Calculations on Al on In's site in bixbyite In2O3 (space group Ia-3) (on the In site with 6 O neighbours at a mean 2.18 Å, net spin 1 μB at charge +1 and 0 μB at charge 0, in a metastable form at charge +1) with DD-r²SCAN (remark: such values missed their lab check) yield a photon energy of vertical emission on electron capture at charge +1, if radiative of 1.30 eV.
Calculations on coherently strained Re on W(100) (1 ML film) with r²SCAN+rVV10 (remark: the slab's magnetism may be an artefact) yield a surface work function of 4.25 eV, a nearest-neighbour distance between first-layer atoms and substrate W atoms of 2.59 Å, a mean Bader charge per first-layer atom of -0.55 e, a layer-resolved Hirshfeld spin moment per atom of the top layer, absolute value of 0.01 μB and a d-band centre of the outermost atomic layer, referenced to the Fermi energy of -0.60 eV.
With RPBE, we obtain for P occupying an interfacial Si site in the coincidence-matched Si-terminated CoSi$_{2}$(111)/β-Si$_{3}$N$_{4}$(0001) heterostructure (1 solute per 0.49 nm², 4:1 surface unit cell match, twist angle 0°, Si$_{3}$N$_{4}$ strain -1.2% and -1.2%) (remark: the same calculation in r2SCAN missed its lab check; an idealized interface, with no sites tried inside the Si3N4; the fracture surfaces are metastable) a free-surface minus interface segregation energy per solute atom (Rice-Wang, negative = embrittling), with the solute on the CoSi$_{2}$ fracture surface of -0.88 eV.
With LAK on r²SCAN geometries, we obtain for an O atom (bonded to 1 In and 3 Zn; to 1 In and 4 Zn without the defect; 2.55 Å from the defect) at an O vacancy (charge +2; the missing O was bonded to 2 In and 2 Zn; nearest metals In at 1.8 Å, Zn at 2.2 Å, Zn at 2.5 Å, In at 2.9 Å and Zn at 3.2 Å) in In-Zn-O in the amorphous phase (In:Zn at. ratio 1:5) (remark: such values missed their lab check; a learned potential made the glass) a ¹⁷O quadrupolar coupling constant C_Q of -3.27 MHz.
With HSE06 on r²SCAN geometries, we obtain for an O atom (bonded to 3 In; 2.87 Å from the defect) at an O vacancy holding two H (charge 0; as two H on metals; the missing O was bonded to 2 In and 1 Ga; nearest metals In at 2.0 Å, Ga at 2.0 Å, In at 2.9 Å, Ga at 3.6 Å and Ga at 3.9 Å) in InGaZnO$_{4}$ (amorphous) (remark: such values missed their lab check; a learned potential made the glass; includes a lasting rearrangement of the glass; the sign means little, as η is near 1) a ¹⁷O quadrupolar coupling constant C_Q of -4.91 MHz.
Calculations on gaseous SiMe3Br⁻ (doublet, in loosely held pieces, anion of: bromotrimethylsilane) with ωB97X-D3(BJ) (remark: the ion is at best metastable) yield a Hirshfeld charge of the silicon atom of 0.23 e, a Hirshfeld charge of the bromine atom of -0.77 e, a Hirshfeld spin population on the Si atom of 0.73 and a Hirshfeld spin population on the Br atom of 0.00.
With HSE06, we obtain for a Sn–C defect pair (Sn$_{Si}$–C$_{Si}$) in α-quartz SiO$_{2}$ (charge +1, spin 1/2, about C1 symmetry, nucleus: Sn with 4 O at 1.88 to 1.99 Å, part of the defect, 3.41 Å from the atom with the most spin) (remark: the isotropic part lacks core polarization) a smallest-magnitude ¹¹⁹Sn A-tensor principal component of -0.83 MHz, a principal ¹¹⁹Sn hyperfine coupling constant of intermediate magnitude of -0.86 MHz and a largest-magnitude principal value of the ¹¹⁹Sn hyperfine tensor of -2.82 MHz.
Calculations on Mo(CO)6 adsorbed on a full inhibitor layer of 1,2,4-triazole (bound by triazole + OH* → C2H2N3* + H2O; 2.7 per nm²) on amorphous Al$_{2}$O$_{3}$ surface with an OH density of 7.2 nm⁻² (1.11 nm² supercell) with transition-state theory on optB88-vdW//r²SCAN+rVV10 (remark: not checked against measurements; one patch of a glass that a learned potential made; the slab has a lower form; with estimated vibrations) yield an Arrhenius activation energy of molecular desorption at 250 °C of 0.84 eV, a log10 of the molecular desorption rate constant in s⁻¹ at 150 °C of 6.4, a log10 of the molecular desorption rate constant in s⁻¹ at 250 °C of 8.4 and a log10 of the molecular desorption rate constant in s⁻¹ at 350 °C of 9.7.